DFT results

hybrid DFT (HSE06) predicts that YKSTe (R3m) has a calculated lowest direct band-gap energy E_dir of 2.841 eV.
hybrid DFT (HSE06) gives Ca3GeO5 (P-43m) a calculated E_gap of 4.06 eV.